Calculated properties

We ran hybrid DFT (HSE06) on the neutral Ca self-interstitial (Ca_i) in CaPPt3 (space group I4mm, #107) (25-atom simulation cell) and found that its density of electronic states g(E) within roughly 0.4 eV on either side of the Fermi level is 0.284 states/eV per atom.

We ran DFT (r2SCAN) on the (110) surface of AgAuPdSn (space group F-43m) (4.6 Å film) and found that its computed VBM–CBM gap is 0.0 eV.

When ordered Cd0.5Zn0.5O (100) (space group Pna2_1, #33) (d_slab = 5.9 Å) is calculated with DFT (r2SCAN), the ionisation energy is 5.7 eV.

We ran hybrid DFT (HSE06) on the neutral As vacancy (V_As) in ordered Rb0.5Na2.5As (space group Immm, #71) (32-atom simulation cell) and found that its highest spin moment of any atom is 0.020 μ_B.

When a two-dimensional (2D) nanosheet of Mo2NbSe4Te2 (space group Cm, #8) (2-layer-thick film) is calculated with N12, the density of electronic states g(E) within roughly 0.2 eV on either side of the Fermi level is 0.600 states/eV per atom.

We ran HISS on Pb at the In position (Pb_In) (site 3 of 4) in AgBiIn4 (space group Pm, #6) (6.25% Pb-doped) and found that its density of electronic states g(E) within roughly 0.4 eV on either side of the Fermi level is 0.343 states/eV per atom.

We ran BLYP on Co3Cr2Ir3 (space group Fmmm, #69) (remark: doubtful: it includes the strain energy of another functional's geometry) and found that its E_f is -0.1 eV atom⁻¹.

When the neutral C vacancy (V_C) (site 4 of 6) in ordered Hf0.5Ti1.5SiC3 (space group P3m1, #156) (48-atom simulation cell) is calculated with TM (remark: doubtful), the computed largest Eg near the Fermi energy is 0.387 eV.

When ordered In0.8Ga0.2As0.4Sb0.6 (100) (space group I-4m2, #119) (d_slab = 8.9 Å) is calculated with vdW-DF2, the ionisation energy is 4.8 eV.

When vanadium at the Ti position in Gd2O7Ti2 (space group Fd-3m, #227) (1 of 8 replaced) is calculated with PBEsol+SOC (remark: doubtful), the total magnetic moment per cell is 56.63 μ_B, the highest spin moment of any atom is 6.733 μ_B and the maximum absolute site-resolved orbital moment m_orb is 0.078 μ_B.

We ran DFT (PBEsol) on Ag2Pd (001) (space group I4/mmm, #139) (d_slab = 5.9 Å) and found that its specific surface energy is 1.2 J m-2.

When the neutral Ca vacancy (V_Ca) (next to 12 Al, 3 Ca and 1 Y) in Al8Ca3Y (space group P3m1, #156) (36-atom cell, chemical potentials of the pure elements) is calculated with DFT (r2SCAN), the formation energy E_f is 1.9 eV.

When Ti at the Ga position (Ti_Ga) (site 1 of 2) in hexagonal Ga2S3 (1 of 12 replaced) is calculated with DFT (PBEsol), the total magnetic moment per cell is 1 μ_B and the highest spin moment of any atom is 0.675 μ_B.

We ran DFT (r2SCAN) on NiSbSn (0001) (space group R-3m, #166) (d_slab = 7.0 Å) and found that its work function φ is 4.4 eV.

When Mg3MnO4 (space group I4/mmm, #139) is calculated with rigid-ion Morse (force field) (remark: not the ground state), the atomic volume is 10 A^3/atom.

When CN3Ti4 (110) (space group P2/c, #13) (d_slab = 7.6 Å) is calculated with hybrid DFT (HSE06) (remark: doubtful: it includes the strain energy of another functional's geometry), the specific surface energy is 2.2 J m-2.

When AuCu2Zn (110) (space group Pmm2, #25) (d_slab = 4.3 Å) is calculated with vdW-DF-C09 (remark: doubtful), the work function φ is 4.6 eV.

We ran DFT (PBEsol) on a (110) film of Ca5Zn4Ge (about 10 Å thick (on the ordered crystal's own axes), with Li for the outermost Ca) and found that its work function φ is 3.3 eV.

We ran DFT (r2SCAN) on Cl5Cs4Tl (110) (space group I4, #79) (d_slab = 22.7 Å) and found that its specific surface energy is 0.2 J m-2.

When FePt2 (space group P-62m) is calculated with EAM (force field), the atomic volume is 13 A^3/atom.

We ran DFT (r2SCAN) on a two-dimensional (2D) nanosheet of Nb2PdS6 (space group C2/m, #12) (2-layer-thick film) and found that its density of electronic states g(E) within roughly 0.2 eV on either side of the Fermi level is 0.141 states/eV per atom.

When a neutral Pt-on-Si antisite (Pt_Si) (next to 2 Pt and 1 Si) in La3Pt2Si4 (space group C2/m, #12) (27-atom simulation cell) is calculated with AM05, the density of electronic states g(E) within roughly 0.4 eV on either side of the Fermi level is 0.614 states/eV per atom.

We ran DFT (r2SCAN) on Al5BaPd2 (010) (space group Immm, #71) (d_slab = 14.6 Å) and found that its computed VBM–CBM gap is 0.0 eV.

When Nb at the W position (Nb_W) (site 1 of 5) in ordered WGe0.2Si1.8 (space group I4mm, #107) (10% Nb-doped) is calculated with DFT (PBEsol), the density of electronic states g(E) within roughly 0.4 eV on either side of the Fermi level is 0.185 states/eV per atom.